Computed values

Task: estimate the DFT (r2SCAN) result for SiC (P63mc) (wurtzite structure, in tension along [0001], other stresses relaxed).
Answer: true tensile stress (at 1% tensile strain) 5.60 GPa, true tensile stress (at 2.5% tensile strain) 13.5 GPa, true tensile stress (at 5% tensile strain) 25.4 GPa, true tensile stress (at 7.5% tensile strain) 35.1 GPa, true tensile stress (at 10% tensile strain) 42.5 GPa and true tensile stress (at 12.5% tensile strain) 47.0 GPa

Q: What does RPBE give for ZrN (Fm-3m) ([111] tensile test under a steady hydrostatic tensile preload of 2 GPa, otherwise free to deform, stress and strain zeroed after preloading) (remark: past the first instability in r2SCAN)?
A: The true tensile stress (at 20% tensile strain) is 53.7 GPa, the true tensile stress (at 22.5% tensile strain) is 58.9 GPa, the true tensile stress (at 25% tensile strain) is 63.5 GPa, the true tensile stress (at 27.5% tensile strain) is 67.7 GPa, the true tensile stress (at 30% tensile strain) is 71.1 GPa and the true tensile stress (at 32.5% tensile strain) is 74.1 GPa.